Computed values

Experiment gives ZnS (wurtzite, P63mc) at ambient pressure a size of the birefringence of 0.004 (single crystal, at 1400 nm). Experiment gives ZnS (zincblende, F-43m) at ambient pressure an electronic permittivity of 5.105 (polycrystal, CVD multispectral grade, high-frequency limit). Experiment gives ZnS (β, F-43m) at ambient pressure a refractive index of 2.3 (300 K). According to DFT-PBE, zinc-blende ZnS (F-43m) (at 3 GPa) has a mean high-frequency relative permittivity of 5.971, an orientationally averaged refractive index in the long-wavelength limit of 2.444 and a n_e − n_o of 0.000. According to vdW-DF-cx, WMoN2Cl2 (P-6m2) has a heat of formation of -0.28 eV/atom.